Simulation summary

The reaction Ru(EtCp)2 → C14H17Ru* + H* (by C-H scission, on the surface's metal atoms; Ru(EtCp)2 = bis(ethylcyclopentadienyl)ruthenium) at a full inhibitor layer of acetic acid (bound by AcOH → C2H3O2* + ½ H2; 5.6 per nm²), less one molecule per cell, on bare TiN(100) (1.78 nm² cell) was studied in optB88-vdW//r²SCAN+rVV10 (remark: not checked against measurements; its electronic state is in doubt; other bonds change too), where its final-state energy with products adsorbed, relative to reactants at infinite separation equals 0.30 eV.
The reaction O-H* + SiMe3(NMe2) → O-SiMe3* + HNMe2 (SiMe3(NMe2) = (dimethylamino)trimethylsilane) on a-Al2O3 slab with 7.2 surface OH per nm² (1.11 nm² supercell) was studied in ωB97M-V//r²SCAN+rVV10 (remark: not checked against measurements; one patch of a glass that a learned potential made; the slab has a lower form), where its energy of the separated products relative to the separated reactants equals -1.07 eV.
Within rev-vdW-DF2, surface decomposition of SiBr2N(CH3)2* to SiBrN(CH3)2* + Br* on the Si termination of NbSi2(10-12) (remark: not checked against measurements) is found to have a reaction energy for separately adsorbed reactants and products of -0.55 eV.
the reaction RuCp(CO)2* → Ru(CO)2* + (Cp)* on Ru(0001) was studied in r²SCAN+rVV10//rev-vdW-DF2 (remark: this method puts whole depositions too far uphill), where its reaction energy for separately adsorbed reactants and products equals -0.16 eV.
the reaction MoO2I2* → MoO2I* + I* on Mo(110) precovered with 8.9 C per nm² (1.12 nm² cell) was studied in rev-vdW-DF2 (remark: this method puts whole depositions too far uphill; the surface itself rearranges; the layer rearranges into a higher form than its reference, and a lower one may exist; it may split as it lands; the layer has a lower arrangement that the search missed; may include a further rebuilding of the surface; the products may have a lower form, or attract), where its reaction energy for separately adsorbed reactants and products equals 0.06 eV.
Within r²SCAN+rVV10//rev-vdW-DF2, loss of the CF3C(O)CC(CF3)O ligand from adsorbed Ir(CF3C(O)CC(CF3)O)(CO)2, giving Ir(CO)2* + CF3C(O)CC(CF3)O*, on Ir(111) (remark: this method puts whole depositions too far uphill) is found to have a reaction energy for separately adsorbed reactants and products of 0.22 eV.
The reaction Si-H* + SiH3Cl → Si-SiH2Cl* + H2 on H-terminated Si(100)-(2×1), one H per surface dimer atom (1.18 nm² supercell) was studied in r²SCAN+rVV10 (remark: not checked against measurements), where its final-state energy with products adsorbed, relative to reactants at infinite separation equals -0.27 eV, its energy of the separated products relative to the separated reactants equals -0.22 eV and its ΔE_des (gaseous product) equals 0.05 eV.
The reaction OH* + BuSH → SBu* + H2O (BuSH = butanethiol) on SiO2(101) (α-cristobalite, 4.9 single SiOH/nm²) (1.63 nm² supercell) was studied in r²SCAN+rVV10 (remark: not checked against measurements), where its energy of the separated products relative to the separated reactants equals 0.31 eV.
Within r²SCAN+rVV10, the reaction C3H9Si* + H2O → C3H10OSi + H* at a full inhibitor layer of chlorotrimethylsilane (bound by SiMe3Cl → SiC3H9* + Cl*; 2.0 per nm²) on bare W(110) (1.48 nm² cell) (remark: this method missed its lab check on layers' densities and losses) is found to have a final-state energy with products adsorbed, relative to reactants at infinite separation of -1.40 eV, an energy of the separated products relative to the separated reactants of -0.21 eV and a ΔE_des (gaseous product) of 1.19 eV.
Within RPBE//r²SCAN+rVV10, the etch step *ReF3 + *F → ReF4(g) (the Re is an adatom, and takes F from the terrace) on Re(0001) with a terrace F coverage of 1.0 nm⁻² (1.05 nm² surface cell) (remark: not checked against measurements; the open-shell product is less sure) is found to have a net reaction energy after product desorption of 2.73 eV, an energy to desorb the gaseous product of 2.34 eV and an energy to desorb the gaseous product from its lowest-energy adsorbed form found of 2.56 eV.
Within optB88-vdW//rev-vdW-DF2, scission of surface-bound B2 to 2 surface-bound B atoms on the Ni/Si termination of NiSi(111) (remark: not checked against measurements) is found to have a reaction energy for separately adsorbed reactants and products of -0.57 eV.
Within RPBE//rev-vdW-DF2, the reaction Rh(cod)(Cp)* → Rh(Cp)* + cod* on Rh(111) (cod: 1,5-cyclooctadiene) (remark: this method puts whole depositions too far uphill) is found to have a reaction energy for separately adsorbed reactants and products of -0.45 eV.
Within HSE06-D3(BJ)//r²SCAN+rVV10, the reaction [C4H9O3P]H* + MoCl5 → [C4H9O3P]MoCl4* + HCl at a full inhibitor layer of butylphosphonic acid (bound by BuPO3H2 + OH* → PC4H10O3* + H2O; 4.7 per nm²), less one molecule per cell, on a-Ta2O5 slab with 4.7 surface OH per nm² (1.27 nm² supercell) (remark: not checked against measurements; a chelated product may be lower; one patch of a glass that a learned potential made; the reference layer relaxed to a lower form; the separated products may be too high; the slab has a lower form) is found to have an energy of the separated products relative to the separated reactants of -0.36 eV.
Within rev-vdW-DF2//r²SCAN+rVV10, the reaction N-H* + MoOF4 → N-MoOF3* + HF at a full inhibitor layer of acetic acid (bound by AcOH + NH2* → C2H3O2* + NH3; 4.3 per nm²) on amorphous Si3N4 surface with 4.3 NH2 nm⁻² and 4.3 NH nm⁻² (1.16 nm² supercell) (remark: not checked against measurements; its edge-sharing tetrahedra may be unusually reactive; one patch of a glass that a learned potential made; the slab has a lower form) is found to have a final-state energy with products adsorbed, relative to reactants at infinite separation of -0.48 eV and an energy of the separated products relative to the separated reactants of 0.05 eV.
NHN(ads) → NH(ads) + N(ads) on the Cu(111) surface was studied in r²SCAN+rVV10//rev-vdW-DF2 (remark: not checked against measurements), where its reaction energy for separately adsorbed reactants and products equals -0.38 eV.
the elementary step C2H6* → 2 CH3* on TiSi(210) with Si termination (indexed with b < c < a) was studied in optB88-vdW//rev-vdW-DF2 (remark: not checked against measurements), where its reaction energy for separately adsorbed reactants and products equals 0.54 eV.
The etch step (*Ge)2GeBr2 + HBr(g) → (*Ge)GeBr3 + *GeH (HBr breaking the Ge-Ge back bond; once the site has reacted with 1 Br2) on Ge(100)-(2×1):Br with one Br per dimer atom (1.28 nm² surface cell) was studied in r²SCAN+rVV10 (remark: not checked against measurements; includes the strain of a crowded layer; one ligand starts as a bridge to another atom; other bonds change too), where its reaction energy ΔEr (product relative to isolated reactants) equals 1.54 eV.
Within rev-vdW-DF2, the conversion of N2H4* and O* to NH2NH* and OH* on the mixed Mo–N termination of β-Mo2N(001) (remark: not checked against measurements) is found to have a reaction energy for separately adsorbed reactants and products of -0.30 eV.
the decomposition SiCl2* → SiCl* + Cl* over Si-terminated IrSi(011), indexed with b < a < c was studied in r²SCAN+rVV10//rev-vdW-DF2 (remark: not checked against measurements), where its reaction energy for separately adsorbed reactants and products equals -0.03 eV.
The reaction Ru(dmbd)(CO)2* + H2 → Ru(dmbd)(CO)(H2)* + CO on amorphous HfO2 with 6.7 OH per nm², carrying the product of Ru(dmbd)(CO)3 → Ru(dmbd)(CO)2* + CO (1.19 nm² cell) was studied in HSE06-D3(BJ)//r²SCAN+rVV10 (remark: not checked against measurements; one patch of a glass that a learned potential made; the precursor's own reaction is doubtful), where its final-state energy with products adsorbed, relative to reactants at infinite separation equals 0.99 eV, its energy of the separated products relative to the separated reactants equals 1.23 eV and its ΔE_des (gaseous product) equals 0.24 eV.
Within r²SCAN+rVV10//rev-vdW-DF2, surface decomposition of SiCl2F2* to SiClF2* + Cl* on the Si termination of CoSi2(111) (remark: not checked against measurements) is found to have a reaction energy for separately adsorbed reactants and products of -0.98 eV.